GaAl2N3 (space group P6_3mc) (under 12 GPa pressure) was studied in r2SCAN, where its a-axis length equals 3.079 Å, its unit-cell parameter c equals 14.89 Å, its crystallographic density Dx equals 4.500 g/cm³, its mean NN distance equals 1.868 Å, its shortest Al nearest-neighbour distance equals 1.861 Å and its first-shell Al bond distance (max.) equals 1.867 Å.
Within PBEsol, NaLiBe2Sb2 (space group P-3m1) (+1.2% uniaxial strain along [11-20]) is found to have an a-axis length of 4.132 Å, a unit-cell parameter c of 7.865 Å, a crystallographic density Dx of 4.131 g/cm³, a mean NN distance of 2.628 Å, a shortest Be nearest-neighbour distance of 2.477 Å and a first-shell Be bond distance (max.) of 2.781 Å.